Computed values

MACE-MPA-0 (machine-learned potential) gives TlCuO (space group Pmmm) a volume of 20 Å^3/atom. PET-OMat-S (machine-learned potential) predicts that HfZr2NbO8 (space group R-3m) (at 7.5 GPa) has a volume of 11 Å^3/atom. PBE predicts that AsAlNSb (space group #156) has a volume of 21 Å^3/atom. r2SCAN gives Hf2TiNbN4 (space group #74) (Imma-ordered, unlike-pair fraction 62%) a volume of 11 Å^3/atom.